Calculated properties

Ca₂PtPd₃Ga₄ [P4̄m2], neutral calcium-on-palladium antisite (5-fold site), 30-atom cell by DFT-PBEsol -> DOS within ~0.4 eV of EF 0.440 states/eV per atom
AgPbSeF [P4/nmm], (100) surface, 8.2 Å film by DFT-PBEsol -> computed Eg (direct) 1.195 eV
MgPbSSe [P6̄m2] by SCAN -> hole conductivity effective mass (directional harmonic mean) 0.342 m0
Cu₃AsS₄ [P4̄3m], iron incorporated on the arsenic sublattice, 1 in 4 by PBEsol+DMFT -> maximum long-time d-shell magnetic moment in the paramagnetic phase 2.999 μ_B, max. d-shell μ_inst 3.163 μ_B
CaFe₂Si₂ [I4/mmm] by hybrid DFT (HSE06) -> DOS within ~0.4 eV of EF 0.419 states/eV per atom, spin polarization ratio near the Fermi energy -6.47 %, max. atomic spin moment ms 2.774 μ_B
Zn3Al [I4/mmm] by HSE12s -> DOS within ~0.4 eV of EF 0.260 states/eV per atom
Mg₃Ta₆O₁₁ [P3̄m1], bromine incorporated on the oxygen sublattice (next to 4 Ta), 1 in 22 by BEEF-vdW -> computed energy of the lowest unoccupied state relative to the highest occupied state 0.000 eV
Ti₂Rh [I4/mmm], iron incorporated on the titanium sublattice, 1 in 18 by DFT-PBEsol -> ΔE_sub 1.23 eV
Cd₃HgZn₂S₆ [P3m1], phosphorus incorporated on the sulfur sublattice (site 5 of 6), 1 in 18 by DFT-PBEsol (remark: doubtful) -> cell spin magnetic moment 0.338 μ_B, max. atomic spin moment ms 0.054 μ_B
Sr2AuAl [R3m] by DFT-PBEsol -> E_form -0.46 eV per atom
WMoGe2Si2 [P4/mmm], (110) surface, 9.2 Å film by hybrid DFT (HSE06) -> workfunction 4.27 eV
AsP₃ [R3m], neutral phosphorus-site vacancy (site 3 of 3), 64-atom cell, As-rich by optB86b-vdW (remark: doubtful: it includes the strain energy of another functional's geometry) -> defect formation enthalpy ΔHf 1.28 eV